Simulation summary

trigonal Fe₂S₃Y [P-3m1]; GGA-PBEsol (remark: not the ground state); enthalpy of formation -0.78 eV per atom
hexagonal BiLiSr [P-6m2]; r²SCAN; enthalpy of formation -0.90 eV per atom